Crystal; System; Theory; Remark; Core-level W 4f7/2 binding energy (from the Fermi level, calibrated to one measured line) [eV]; Core-level W 4f7/2 binding-energy shift (relative to the substrate's own line) [eV]
bare W(110); "surface W atom (bonded to 10 W, and to O and C of the adsorbate; 0.2 Å above the adsorbate-free surface's top heavy atom) beside intact adsorbed CO2, coverage 0.88 per nm²"; PBEsol ΔSCF on r2SCAN+rVV10 geometries; "its lab check passed, but had no case like this; at best metastable, as a reacted form is lower"; 31.58; 0.19